zinc blende Al0.83Sc0.17N doped with 12.5% Y on the cation sites, cell and ions relaxed to zero stress, single Al34Sc8Y6N48 SQS cell
functional: r2SCAN meta-GGA
remark: not checked against measurements
energy relative to the wurtzite-type (B4) structure: 102.0 meV per formula unit

layered hexagonal AlN co-doped with 4.17 cat% Ca and 4.17 cat% Hf, held flat, cell and ions relaxed to zero stress, single Al44Ca2Hf2N48 SQS cell
functional: DFT-LDA
remark: not checked against measurements
energy relative to the wurtzite-type (B4) structure: 156.3 meV per formula unit

zinc blende Al0.83Sc0.17N doped with 4.17% La on the cation sites, cell and ions relaxed to zero stress, single Al38Sc8La2N48 SQS cell
functional: HSE06 on r2SCAN+rVV10 geometries
remark: not checked against measurements
energy relative to the wurtzite-type (B4) structure: 81.6 meV per formula unit

rock-salt GaN doped with 12.5 at.% Sc (cation basis), cell and ions relaxed to zero stress, single Ga42Sc6N48 SQS cell
functional: r2SCAN meta-GGA
remark: the same calculation in r2SCAN+rVV10 missed its lab check
energy relative to the wurtzite-type (B4) structure: 721.2 meV per formula unit